First-principles data

Q: What does RPBE//rev-vdW-DF2 give for Si2H6(ads) → SiH3SiH2(ads) + H(ads) on Si-terminated CoSi2(111) at a Cp precoverage of 2.7 nm⁻² (surface cell area 1.49 nm²) (remark: the layer rearranges into a higher form than its reference, and a lower one may exist; the barrier may be far too high, as the path may not begin at the reactant's lowest pose; the search may have missed a lower arrangement of the layer; DFT didn't follow the whole path)?
A: The E_a,rev (from separately adsorbed products) is 1.08 eV.

Q: What does optB88-vdW//rev-vdW-DF2 give for the reaction AlH(CH3)2* → AlH(CH3)* + CH3* on Al-terminated Al3Ta(110) precovered with 8.6 CH3O per nm² (1.4 nm² cell) (remark: the same calculation in rev-vdW-DF2 missed its lab check on clean surfaces' barriers; the surface itself rearranges; the layer rearranges into a lower form than its reference; an adsorbed state may be short-lived; the layer rearranges into a higher form than its reference, and a lower one may exist; the layer has a lower arrangement that the search missed; only an estimate, as no saddle converged)?
A: The E_a,rev (from separately adsorbed products) is 1.16 eV.

Task: estimate the r2SCAN+rVV10//rev-vdW-DF2 result for the reaction Si3H8* → SiH3SiH2SiH2* + H* on Si-terminated NiSi2(111) precovered with 1.7 PF3 per nm² (1.15 nm² cell) (remark: the same calculation in rev-vdW-DF2 missed its lab check on clean surfaces' barriers; an adsorbed state may be short-lived; only an estimate, as no saddle converged).
Answer: E_a,rev (from separately adsorbed products) 1.60 eV

Q: What does rev-vdW-DF2 give for decomposition of CH2N* to HCN* + H* on Ru/Si-terminated RuSi(110) in the CsCl structure type, preloaded with 14.4 Si/nm² (surface cell area 0.97 nm²) (remark: this method missed its lab check on clean surfaces' barriers; the surface itself rearranges)?
A: The E_a,rev (from separately adsorbed products) is 1.17 eV.

Task: estimate the optB88-vdW//rev-vdW-DF2 result for the reaction Si3H8* → SiH3SiH2SiH2* + H* on Si-terminated C54-TiSi2(111) precovered with 5.9 I per nm² (1.36 nm² cell) (remark: the same calculation in rev-vdW-DF2 missed its lab check on clean surfaces' barriers; the surface itself rearranges; an adsorbed state may be short-lived; the layer has a lower arrangement that the search missed; the layer rearranges into a higher form than its reference, and a lower one may exist).
Answer: E_a,rev (from separately adsorbed products) 0.90 eV

Task: estimate the rev-vdW-DF2 result for HCOOH* → CHOH* + O* on Mo(110) precovered with 2.7 CH2CHCH2/nm² (surface cell area 1.12 nm²) (remark: this method missed its lab check on clean surfaces' barriers; an adsorbed state may be short-lived).
Answer: E_a,rev (from separately adsorbed products) 1.60 eV

Task: estimate the RPBE//rev-vdW-DF2 result for the dissociation of SiH3Cl* into SiH2Cl* and H* on the Si-terminated (112) surface of tetragonal WSi2 precovered with 9.6 Si/nm² (surface cell area 1.24 nm²) (remark: the surface itself rearranges).
Answer: E_a,rev (from separately adsorbed products) 1.27 eV and saddle-point energy with respect to the gaseous reactant 0.62 eV

Q: What does rev-vdW-DF2 give for the reaction HCOOH* + O* → HCOO* + OH* on Ru(0001) precovered with 9.8 O per nm² (surface cell area 1.02 nm²) (remark: this method missed its lab check on clean surfaces' barriers; the saddle is mainly another motion than the bond's breaking)?
A: The E_a,rev (from separately adsorbed products) is 0.84 eV and the ΔE_TS relative to the clean surface (gas-phase reference for both) is 0.72 eV.

Q: What does optB88-vdW//rev-vdW-DF2 give for the reaction O2* → 2 O* on Rh(211) precovered with 1.7 acac per nm² (1.78 nm² cell, acac: acetylacetonate) (remark: the same calculation in rev-vdW-DF2 missed its lab check on clean surfaces' barriers)?
A: The E_a,rev (from separately adsorbed products) is 2.61 eV.

Task: estimate the rev-vdW-DF2 result for the reaction AlH(CH3)2* → Al(CH3)2* + H* on Al/Sc-terminated Al3Sc(111) precovered with 5.2 I per nm² (1.16 nm² cell) (remark: this method missed its lab check on clean surfaces' barriers; the layer rearranges into a higher form than its reference, and a lower one may exist).
Answer: E_a,rev (from separately adsorbed products) 0.39 eV

Q: What does r2SCAN+rVV10//rev-vdW-DF2 give for Si2H6* ⟶ SiH3SiH2* + H* on a 5.1 nm⁻² F-precovered, Si-terminated IrSi(011) surface (b < a < c) (surface cell area 1.57 nm²) (remark: the same calculation in rev-vdW-DF2 missed its lab check on clean surfaces' barriers; a bond is so stretched that an adsorbate may be little more than its pieces)?
A: The E_a,rev (from separately adsorbed products) is 2.39 eV.

Task: estimate the r2SCAN+rVV10//rev-vdW-DF2 result for the reaction Si3H8* → SiH3SiHSiH3* + H* on Si-terminated MnP-type RhSi(011) (axes b < a < c) precovered with 4.4 PF3 per nm² (surface cell area 1.58 nm²) (remark: the same calculation in rev-vdW-DF2 missed its lab check on clean surfaces' barriers; an adsorbed state may be short-lived).
Answer: E_a,rev (from separately adsorbed products) 0.47 eV

Task: estimate the optB88-vdW//rev-vdW-DF2 result for adsorbed Si2H6 reacting with adsorbed Cl to give adsorbed SiH3SiH2 plus adsorbed HCl on the Si-terminated (110) surface of Mo3Si precovered with 8.9 Cl per nm² (surface cell area 1.35 nm²) (remark: the same calculation in rev-vdW-DF2 missed its lab check on clean surfaces' barriers; the layer rearranges into a higher form than its reference, and a lower one may exist; the barrier may be too high, as the path starts above the reactants' lowest state; the surface itself rearranges).
Answer: E_a,rev (from separately adsorbed products) 1.21 eV

Task: estimate the optB88-vdW//rev-vdW-DF2 result for surface reaction Al(CH3)3* → Al(CH3)2* + CH3* over Al-terminated θ-CuAl2(001) pre-covered by 2.2 adsorbed dmap per square nanometre (1.83 nm² cell, dmap: 1-dimethylamino-2-propoxide) (remark: the same calculation in rev-vdW-DF2 missed its lab check on clean surfaces' barriers; the surface itself rearranges; the layer rearranges into a higher form than its reference, and a lower one may exist; getting through the layer probably has a higher barrier).
Answer: E_a,rev (from separately adsorbed products) 0.87 eV

Q: What does rev-vdW-DF2 give for the reaction Al(CH3)* → Al* + CH3* on Al/Rh-terminated RhAl(110) precovered with 5.9 Al(CH3) per nm² (1.01 nm² cell) (remark: this method missed its lab check on clean surfaces' barriers; the layer rearranges into a higher form than its reference, and a lower one may exist; the barrier may be too high, as the path starts above the reactants' lowest state; the saddle has no imaginary mode on a rigid slab)?
A: The E_a,rev (from separately adsorbed products) is 0.15 eV.

Q: What does RPBE//rev-vdW-DF2 give for Si3H8* → SiH3SiH2SiH2* + H* on the Ni-terminated (100) surface of δ-Ni2Si (b < a < c setting) with 2.9 CH2CHCH2/nm² preadsorbed (surface cell area 1.05 nm²) (remark: the layer rearranges into a higher form than its reference, and a lower one may exist; an adsorbate has partly split)?
A: The E_a,rev (from separately adsorbed products) is 0.43 eV.

Task: estimate the rev-vdW-DF2 result for SiH2Cl2* dissociation into SiH2Cl* and Cl* on Si-terminated TaSi2(10-12) with 6.5 preadsorbed I atoms per nm² (surface cell area 1.53 nm²) (remark: this method missed its lab check on clean surfaces' barriers; the surface itself rearranges; an adsorbed state may be short-lived; the layer rearranges into a higher form than its reference, and a lower one may exist; the search may have missed a lower arrangement of the layer).
Answer: E_a,rev (from separately adsorbed products) 0.70 eV

Task: estimate the RPBE//rev-vdW-DF2 result for the reaction SiH3Cl* → SiH2Cl* + H* on Ni/Si-terminated NiSi(111) precovered with 2.6 PF3 per nm² (1.16 nm² cell).
Answer: E_a,rev (from separately adsorbed products) 1.88 eV and saddle-point energy with respect to the gaseous reactant 1.09 eV

Task: estimate the rev-vdW-DF2 result for SiH2Cl2* → SiHCl2* + H*, Co/Si-terminated CoSi(100), 3.2 Me-amd nm⁻² precoverage (1.56 nm² cell, Me-amd: N,N'-dimethylacetamidinate) (remark: this method missed its lab check on clean surfaces' barriers; the layer rearranges into a lower form than its reference; the layer has a lower arrangement that the search missed; only an estimate, as no saddle converged; the top lies below the separated reactants or products).
Answer: E_a,rev (from separately adsorbed products) 0.42 eV

Task: estimate the r2SCAN+rVV10//rev-vdW-DF2 result for the reaction Ir(MeCp)(cod)* → Ir(cyclo[CCH2CH2CHCHCH2CH2CH])(MeCp)* + H* on Ir(111) precovered with 3.7 N per nm² (1.61 nm² cell, cod: 1,5-cyclooctadiene) (remark: the same calculation in rev-vdW-DF2 missed its lab check on clean surfaces' barriers; an adsorbate's ring lies on the surface, and has nearly left its metal).
Answer: E_a,rev (from separately adsorbed products) 2.81 eV

Q: What does rev-vdW-DF2 give for SiH3Cl* dissociation to SiH3* + Cl* over Si-precovered, Si-terminated NbSi2(10-12) (13.7 adatoms/nm²) (surface cell area 1.53 nm²) (remark: this method missed its lab check on clean surfaces' barriers; the surface itself rearranges; the layer has a lower arrangement that the search missed)?
A: The E_a,rev (from separately adsorbed products) is 1.55 eV.

Q: What does rev-vdW-DF2 give for H2(ads) → 2 H(ads) on Al-terminated Al3Ti(110), Cl precoverage 11.4 nm⁻² (surface cell area 1.4 nm²) (remark: this method missed its lab check on clean surfaces' barriers; the surface itself rearranges; the layer rearranges into a lower form than its reference; an adsorbed state may be short-lived; the layer has a lower arrangement that the search missed; the barrier may be far too high, as the path may not begin at the reactant's lowest pose; may include a further rebuilding of the surface; a lower path may have been missed; DFT didn't follow the whole path)?
A: The E_a,rev (from separately adsorbed products) is 1.25 eV.

Task: estimate the rev-vdW-DF2 result for Si2H6* → 2 SiH3* on Si-terminated tetragonal MoSi2(112) with 6.5 Br/nm² preadsorbed (surface cell area 1.24 nm²) (remark: this method missed its lab check on clean surfaces' barriers; the surface itself rearranges; the layer rearranges into a higher form than its reference, and a lower one may exist; the layer has a lower arrangement that the search missed; DFT didn't follow the whole path).
Answer: E_a,rev (from separately adsorbed products) 1.60 eV

Q: What does rev-vdW-DF2 give for AlH(CH3)2* → Al(CH3)2* + H* on Al/Ni-terminated NiAl(110) with 2.4 acac per nm² (1.64 nm² cell, acac: acetylacetonate) (remark: this method missed its lab check on clean surfaces' barriers; the layer rearranges into a lower form than its reference)?
A: The E_a,rev (from separately adsorbed products) is 0.57 eV.